- Ru (P63/mmc), cleavage along a (0001) plane decorated with F interstitials, 3.95 F atoms/nm² (1 per 4 primitive surface cells), charge-neutral supercell, cleaved between atomic layers 2.13 Å apart: r²SCAN+rVV10 on r²SCAN geometries (remark: not checked against measurements) change in rigid work of separation per F atom relative to the pure crystal -3.85 eV, σ_max of the rigid traction–separation curve (estimated at the r²SCAN peak position) 28.9 GPa, estimated change in peak cohesive stress (σ_max − σ_max,pure)/σ_max,pure at the r2SCAN peak-traction opening -31.3 %